bare (0001)-oriented ruthenium surface, surface Ru atom (bonded to 9 Ru, and to 2 C and Cr of the adsorbate; 0.2 Å above the adsorbate-free surface's top heavy atom; one of 3 alike) beside intact adsorbed Cr(CO)6, adsorbed at an areal density of 0.99/nm² by RPBE ΔSCF on r²SCAN+rVV10 geometries (remark: its lab check passed, but had no case like this; at best metastable, as a reacted form is lower) → BE(Ru 3d5/2) relative to the Fermi edge with single-line experimental calibration 279.73 eV, Ru 3d5/2 relative binding energy (substrate line set to zero) -0.26 eV
Nb3Al [Pm-3n], atomic site-swapping disorder, LRO parameter 0.75, ordered = 1, random = 0 by r²SCAN on PBEsol geometries → DOS at EF 0.92 states/(eV atom), energy per atom relative to the perfect crystal 0.014 eV per atom
bulk CdTe (F-43m) in which 6.25% of the cadmium sites are occupied by copper (impurity density 9.0×10²⁰ cm⁻³), periodically repeated neutral impurity, at the pure host's r2SCAN+rVV10 lattice constants, SOC not included by r²SCAN (remark: not checked against measurements) → doping-induced shift of the lowest sublevel of the split valence band edge -0.510 eV, spectral weight in the lowest-energy level arising from valence band edge splitting 10 %, shift of the second-lowest VBM sublevel (doped − undoped) 0.182 eV, spectral weight w of the second-lowest-lying state split from the VB edge 86 %
Σ3 (111)[1-10] symmetric tilt grain-boundary diffusion of the substitutional Ti–vacancy pair, vacancy on Rh sites, in CsCl-type RhAl by r²SCAN (remark: not checked against measurements; not relaxed in its magnetic state) → point-defect segregation energy from bulk RhAl (negative if exothermic) -1.75 eV
CO adsorption on CoAl(110) terminated by both Al and Co, bearing 6.6 preadsorbed CO per nm², 0.91 nm² surface supercell by optB88-vdW//rev-vdW-DF2 (remark: the same calculation in rev-vdW-DF2 missed its lab check on clean surfaces) → adsorption energy E_ads (negative = bound) -1.66 eV, change in E_ads with respect to the pristine surface (positive = less strongly bound) 0.57 eV
MoC [P-6m2], Pt diffusion via vacancies, substituting for C, as a complex with a vacant C site by optB86b-vdW on r²SCAN geometries (remark: the same calculation in r2SCAN missed its lab check; an upper bound) → activation energy of diffusion at a fixed vacancy concentration 2.12 eV
gas-phase ion-pair dissociation e⁻ + HfCl4(OH2) → HfCl3(OH2)⁺ + Cl⁻ + e⁻ by CCSD(T)//ωB97X-D3(BJ) (remark: not checked against measurements) → thermochemical threshold at 0 K 7.71 eV
Si, substitutional Zn dopant paired with Cr in an interstitial position, spin-polarized, total moment 4 μB at charge state 0 and 5 μB at charge state -1 by DD-r²SCAN → acceptor level (-1/0) above Ev 0.84 eV, acceptor level (-1/0) below Ec 0.30 eV
HfO2/nitrided SiO2/Si(001), model's 2 Hf atoms bonded to six O and one N in the amorphous HfO2 in a stack by PBEsol on HSE06 geometries (remark: atoms' shifts narrowly missed their lab check; one small model of the interface; the frozen core made Hf's shifts 21% too large in test molecules) → average initial-state Hf 4f core-level shift relative to the mean binding energy inside the amorphous HfO2 0.35 eV, minimum Hf 4f binding-energy shift in the initial-state approximation, referenced to the mean line inside the amorphous HfO2 layer 0.28 eV, highest initial-state Hf 4f binding energy shift with respect to the average inside the a-HfO2 0.41 eV
amorphous Ga-Zn-O with Ga:Zn = 1:2, O atom (bonded to 1 Ga and 2 Zn; 3.70 Å from the defect) at an O vacancy holding one H (charge +1; as H on metal; the missing O was bonded to 2 Ga and 1 Zn; nearest metals Zn at 1.9 Å, Ga at 2.0 Å, Ga at 2.4 Å, Zn at 3.2 Å and Ga at 3.3 Å) by HSE06 on r²SCAN geometries (remark: such values missed their lab check; a learned potential made the glass) → nuclear quadrupole coupling constant C_Q of ¹⁷O 5.37 MHz
C2H5-precovered Ir(111) (4.8 C2H5 per nm²) with adsorbed IrF6, 1.03 nm² surface supercell by RPBE//rev-vdW-DF2 (remark: the same calculation in rev-vdW-DF2 missed its lab check on clean surfaces) → adsorption energy E_ads (negative = bound) -0.10 eV, change in E_ads with respect to the pristine surface (positive = less strongly bound) 1.12 eV
ZnO (P63mc) with Ce on 2.08% of the Zn sites (8.8×10²⁰ cm⁻³), periodic array of neutral dopants, at the undoped r2SCAN lattice, site symmetry m, no spin-orbit coupling by LAK on r²SCAN geometries (remark: the same calculation in HSE06 missed its lab check; another form is close in energy, and other methods may prefer it; the relaxation didn't fully converge) → calculated change in the gap between the host-like VBM and CBM on doping 0.060 eV
WC [P-6m2], Sb diffusion via vacancies, substituting for C, as a complex with a vacant C site by RPBE on r²SCAN geometries (remark: not checked against measurements; activation energies built on it missed their lab check) → in-plane migration barrier, (001) plane 3.89 eV, upper-bound activation energy for migration in three dimensions 5.39 eV, energy of the highest solute–vacancy exchange transition state above the lowest-energy solute–vacancy pair 3.89 eV
bare Cu2O(111), C atom (bonded to 3 H and N; one of 4 alike) of intact adsorbed SiMe2(NMe2)2, coverage 0.81 per nm² by r²SCAN ΔSCF on r²SCAN+rVV10 geometries (remark: its lab check passed, but had no case like this; another termination may be more stable; the surface is metastable, as it has a lower form) → C 1s core-level binding energy (CLBE, from the surface's pre-adsorption vacuum level, aligned to one measured peak) 290.88 eV
amorphous In-Ga-O with In:Ga = 3:1, Ga atom (bonded to 4 O; to 5 O without the defect; 2.35 Å from the defect) at an O vacancy (charge 0; the missing O was bonded to 2 In and 2 Ga; nearest metals Ga at 1.7 Å, In at 2.3 Å, Ga at 2.4 Å, In at 2.5 Å and Ga at 3.5 Å) by LAK on r²SCAN geometries (remark: such values missed their lab check; a learned potential made the glass; the structure isn't a minimum in HSE06; it may ionize in a larger cell) → C_Q(⁷¹Ga) 16.0 MHz
cyclic adsorbate C(CH3)(SiCl)CHCHCHCH on the Si termination of HfSi(210) (lattice constants a > c > b) by RPBE//rev-vdW-DF2 (remark: the same calculation in rev-vdW-DF2 missed its lab check; some starts fell apart, so it may be short-lived) → E_f (vs. CH4(g), SiH4(g), HCl(g), H2(g)) 6.22 eV